At the RPBE level, diffusion of magnesium atoms along the Σ9 coincidence-site-lattice symmetric tilt boundary (221)[1-10] in fcc rhodium (remark: the same calculation in r2SCAN missed its lab check) shows a Mg–V pair migration energy along [1-10] (Rh sites) of 1.40 eV, a Mg–V pair migration energy along [11-4] (Rh sites) of 1.89 eV, a Mg interstitial(cy) migration barrier along [1-10] of 0.53 eV and a Mg interstitial(cy) migration barrier along [11-4] of 1.19 eV.